A (0001) slab of SnGe [No. 194] (14.1-Å-thick slab passivated with hydrogen) was studied in MACE-MPA-0 (machine-learned potential), where its surface energy γ relative to the bulk crystal and gas-phase H2 equals 0.320 J/m^2.
Within HSE, a (001) slab of GeSi5 [No. 13] (12.3-Å-thick slab passivated with hydrogen) (remark: doubtful: the cells may differ in a second way, such as a distortion that only some of them made, so their differences needn't come from the stated change) is found to have a surface energy γ relative to the bulk crystal and gas-phase H2 of 0.285 J/m^2.
Within r²SCAN, a (10-10) slab of SiSn [No. 164] (7.3-Å-thick slab passivated with hydrogen) is found to have a surface energy γ relative to the bulk crystal and gas-phase H2 of 0.273 J/m^2.
Within r²SCAN, a (010) slab of Sn2GeSi [No. 40] (12.1-Å-thick slab passivated with hydrogen) (remark: doubtful: the cell's symmetry or starting geometry may have kept it from a lower structure) is found to have a surface energy γ relative to the bulk crystal and gas-phase H2 of 0.519 J/m^2.
Within r²SCAN+D3(BJ), a (110) slab of Ge3Si [No. 122] (7.9-Å-thick slab passivated with hydrogen) is found to have a surface energy γ relative to the bulk crystal and gas-phase H2 of 0.396 J/m^2.
A (311) slab of Si (6.6-Å-thick slab passivated with hydrogen) was studied in DFT-LDA (remark: doubtful: it includes the strain energy of another functional's geometry), where its surface energy γ relative to the bulk crystal and gas-phase H2 equals 0.250 J/m^2.